With r²SCAN, we obtain for neutral Ca_i in ordered CaAu2In0.5Al1.5 in P-4m2, tetragonal (cell size N_atoms = 30) a maximum host-atom displacement Δr_max of 1.598 Å.

Calculations on neutral C_i in HfNiZn11 in P-1, triclinic (cell size N_atoms = 26) with r²SCAN yield a maximum host-atom displacement Δr_max of 0.264 Å.

Calculations on the neutral vanadium self-interstitial in ordered Zr1.5Ti1.5V2Si3 in Amm2, orthorhombic (cell size N_atoms = 32) with r²SCAN yield a maximum host-atom displacement Δr_max of 0.344 Å.

Calculations on neutral Cd_i in ordered Cd0.25Zn0.75S0.5Te0.5 in Cm, monoclinic (cell size N_atoms = 32) with PBEsol (remark: doubtful: the result may have an error that comes from the set-up or the analysis) yield a maximum host-atom displacement Δr_max of 2.424 Å.

Calculations on a neutral N interstitial in Ta3W in P4/mmm (32-atom cell) with r²SCAN yield a maximum host-atom displacement Δr_max of 0.336 Å.

With r²SCAN, we obtain for neutral V_Zr (17-fold site) in Zr5Sn3S in P6_3/mcm, hexagonal (cell size N_atoms = 36) a maximum host-atom displacement Δr_max of 0.096 Å.

Calculations on neutral Ga_i in ordered Ga0.5Al0.5As0.25Sb0.75 in Cm, monoclinic (cell size N_atoms = 48) with r²SCAN yield a maximum host-atom displacement Δr_max of 0.146 Å.

With r²SCAN, we obtain for neutral O_i in PdPtGe in P4/nmm, tetragonal (cell size N_atoms = 24) a maximum host-atom displacement Δr_max of 0.706 Å.

Calculations on neutral H_i in YbCu4Cd in F-43m, cubic (cell size N_atoms = 24) with r²SCAN yield a maximum host-atom displacement Δr_max of 0.196 Å.

With r²SCAN, we obtain for a neutral H interstitial in Sr2SnSb2 in P4/mbm (30-atom cell) a maximum host-atom displacement Δr_max of 0.255 Å.

Calculations on a neutral H interstitial in Pb2CdSe2Te in P-3m1 (24-atom cell) with r²SCAN yield a maximum host-atom displacement Δr_max of 0.358 Å.

With r²SCAN, we obtain for neutral In_i in La4InTe3 in I4/mmm, tetragonal (cell size N_atoms = 32) a maximum host-atom displacement Δr_max of 0.424 Å.

Calculations on neutral S_i in LaAuS2 in Pbcm, orthorhombic (cell size N_atoms = 32) with r²SCAN yield a maximum host-atom displacement Δr_max of 1.046 Å.

With r²SCAN, we obtain for neutral Au_i in KAuCdSe2 in P-1, triclinic (cell size N_atoms = 30) a maximum host-atom displacement Δr_max of 1.204 Å.

Calculations on a neutral O interstitial in YCu3O4 in Pm-3n (32-atom cell) with r²SCAN yield a maximum host-atom displacement Δr_max of 0.398 Å.

Calculations on a neutral O vacancy (site 4 of 5) in ZnFePO5 in P-1 (32-atom cell) with r²SCAN yield a maximum host-atom displacement Δr_max of 0.737 Å.

Calculations on neutral F_i in alpha-boron trioxide in P3_121, trigonal (cell size N_atoms = 45) with r²SCAN yield a maximum host-atom displacement Δr_max of 0.724 Å.

With r²SCAN+rVV10, we obtain for neutral Mo_i in ordered W0.5Mo0.5Se2 in P-6m2, hexagonal (cell size N_atoms = 24) a maximum host-atom displacement Δr_max of 0.142 Å.

Calculations on neutral Ta_i in Sr2TaO4 in I4/mmm, tetragonal (cell size N_atoms = 35) with PBEsol yield a maximum host-atom displacement Δr_max of 1.386 Å.

With r²SCAN, we obtain for neutral V_S (5-fold site) in Ba6ZrS8 in Fm-3m, cubic (cell size N_atoms = 30) a maximum host-atom displacement Δr_max of 0.298 Å.

Calculations on neutral Ni_i in NiCuTe in F-43m, cubic (cell size N_atoms = 24) with r²SCAN yield a maximum host-atom displacement Δr_max of 0.064 Å.

With r²SCAN, we obtain for neutral Cu_i in Sc3Cu2Ga9 in Immm, orthorhombic (cell size N_atoms = 42) a maximum host-atom displacement Δr_max of 0.779 Å.

With r²SCAN+rVV10, we obtain for neutral Nb_i in NiNb2S6 in C2/m, monoclinic (cell size N_atoms = 27) a maximum host-atom displacement Δr_max of 0.125 Å.

Calculations on a neutral O interstitial in MnO2 in Pnnm (24-atom cell) with PBEsol yield a maximum host-atom displacement Δr_max of 0.571 Å.